Compound, System, Theory, Remark, Core-level Ti 2p3/2 binding-energy shift (relative to the substrate's own line) [eV]
clean TiN(100) slab, "surface Ti atom (bonded to 5 N, and to S of the adsorbate; level with the adsorbate-free surface's top heavy atom) beside reacted SOCl2 (split into OS (on Ti) and 2 × Cl (on Ti)), areal coverage of 0.86 per square nanometer", RPBE ΔSCF on r2SCAN+rVV10 geometries, "its lab check passed, but had no case like this; other products may be lower", 0.22